Calculations on TiTa₂V₃N₆ (space group P3m1, #156) with HSE yield a density of states within about 0.4 eV of the Fermi level of 0.206 states/eV per atom.
Calculations on SrCaAl4Pt2Pb2 (space group Amm2) with rev-vdW-DF2 yield a density of states within about 0.4 eV of the Fermi level of 0.366 states/eV per atom and an energy of mixing from SrAl2PtPb and CaAl2PtPb in the I4mm structure of 5.311 meV/atom.
With GGA-PBEsol, we obtain for In₄Al₂NSb₅ (space group Pm, #6) a density of states within about 0.4 eV of the Fermi level of 0.177 states/eV per atom, a shear modulus (Hill average) of 20.26 GPa, a Young's modulus (Hill average) of 53.68 GPa, a Poisson's ratio (Hill average) of 0.325, a longitudinal speed of sound in a polycrystal of 3.784 km/s and a transverse speed of sound in a polycrystal of 1.928 km/s.
Calculations on Mg₂Cu₃PtZn₆ (space group Imm2, #44) with r2SCAN+SOC yield a density of states within about 0.4 eV of the Fermi level of 0.327 states/eV per atom.
Calculations on LaCo₂Ge₂ (space group I4/mmm, #139) with HSE12s+SOC yield a density of states within about 0.4 eV of the Fermi level of 0.248 states/eV per atom.
With MS-PBEl, we obtain for TiNb₂ (space group P6₃/mmc, #194) a density of states within about 0.4 eV of the Fermi level of 1.165 states/eV per atom.
Calculations on Ag₄Br₂I₅Cl (space group Cm, #8) with HSE06+D3(BJ) yield a density of states within about 0.4 eV of the Fermi level of 0.377 states/eV per atom.
With GGA-PBEsol, we obtain for W₈Al₃Ga (space group Immm, #71) (remark: doubtful: the average over energy may be far from the value at the Fermi level itself, and can even change the other way) a density of states within about 0.4 eV of the Fermi level of 0.636 states/eV per atom.
With vdW-DF-cx, we obtain for zincblende InBi a density of states within about 0.4 eV of the Fermi level of 0.130 states/eV per atom.
Calculations on Y₃TiB₈ (space group P6/mmm, #191) with GGA-PBEsol yield a density of states within about 0.4 eV of the Fermi level of 0.324 states/eV per atom, a shear modulus (Hill average) of 171.6 GPa, a Young's modulus (Hill average) of 392.6 GPa, an elastic constant C11 of 418.9 GPa, an elastic constant C12 of 44.18 GPa and an elastic constant C13 of 94.65 GPa.
With HSE06+D3(BJ), we obtain for WHfMo₂S₈ (space group P6̄m2, #187) (same cell size and shape as WTiMo₂S₈) a density of states within about 0.4 eV of the Fermi level of 0.076 states/eV per atom.
Calculations on L12 HfPt3 (space group Pm-3m) with vdW-DF-C09 yield a density of states within about 0.4 eV of the Fermi level of 0.185 states/eV per atom.
Calculations on Ti₃RuZnCd (space group I4/mmm, #139) with HSE yield a density of states within about 0.4 eV of the Fermi level of 0.482 states/eV per atom, a shear modulus (Hill average) of 61.60 GPa, a Young's modulus (Hill average) of 161.2 GPa, a highest zone-centre vibration of the computed cell of 302.7 cm⁻¹, a Poisson's ratio (Hill average) of 0.309 and a longitudinal speed of sound in a polycrystal of 5.524 km/s.
With GGA-PBEsol, we obtain for TiCoSi (space group Pnma, #62) a density of states within about 0.4 eV of the Fermi level of 0.767 states/eV per atom, a shear modulus (Hill average) of 107.6 GPa, a Young's modulus (Hill average) of 273.1 GPa, a Poisson's ratio (Hill average) of 0.269, a longitudinal speed of sound in a polycrystal of 7.594 km/s and a transverse speed of sound in a polycrystal of 4.267 km/s.
Calculations on Zr6PtBi2 (space group P-62m) with r²SCAN yield a density of states within about 0.4 eV of the Fermi level of 0.670 states/eV per atom and a highest zone-centre vibration of the computed cell of 214.2 cm⁻¹.
With r²SCAN, we obtain for SrAg2GaSi (space group C2) a density of states within about 0.4 eV of the Fermi level of 0.369 states/eV per atom and a highest zone-centre vibration of the computed cell of 250.7 cm⁻¹.
Calculations on Ta₂Sn₂S₇Se (space group P3m1, #156) (ε_[112̄0] = -1.5%, uniaxial) with MVS yield a density of states within about 0.4 eV of the Fermi level of 0.277 states/eV per atom.
With optB88-vdW, we obtain for V3Si2Ge4 (space group C2) a density of states within about 0.4 eV of the Fermi level of 0.505 states/eV per atom.
Calculations on Al₃BiSb₂O₆ (space group C2/m, #12) with r²SCAN yield a density of states within about 0.4 eV of the Fermi level of 0.136 states/eV per atom, a highest zone-centre vibration of the computed cell of 624.0 cm⁻¹ and an energy of mixing from AlBiO2 and AlSbO2 in the C2/m structure of -0.285 meV/atom.
Calculations on V2MoAl (space group Immm) with GGA-PBEsol yield a density of states within about 0.4 eV of the Fermi level of 1.084 states/eV per atom.
Calculations on Ca₂Zn₄AlGa₃ (space group C222, #21) with r²SCAN yield a density of states within about 0.4 eV of the Fermi level of 0.326 states/eV per atom, a shear modulus (Hill average) of 35.72 GPa, a Young's modulus (Hill average) of 90.61 GPa, a highest zone-centre vibration of the computed cell of 262.8 cm⁻¹, an energy of mixing from CaZn2Al2 and CaZn2Ga2 in the I4/mmm structure of -1.084 meV/atom and a Poisson's ratio (Hill average) of 0.268.
Calculations on B2 VRu (space group Pm-3m) with vdW-DF yield a density of states within about 0.4 eV of the Fermi level of 1.699 states/eV per atom.
With r²SCAN, we obtain for AlCu (space group P21/m) a density of states within about 0.4 eV of the Fermi level of 0.251 states/eV per atom, a Drude plasma energy (mean over directions) of 8.178 eV and a resistivity times mean free path, ρλ (mean over directions) of 8.968 10⁻¹⁶ Ω m².
With MVS, we obtain for MnGe₄ (space group Im3̄m, #229) a density of states within about 0.4 eV of the Fermi level of 0.422 states/eV per atom, a spin polarisation near the Fermi level of 22.65 % and a largest spin moment on one atom of 3.299 μB.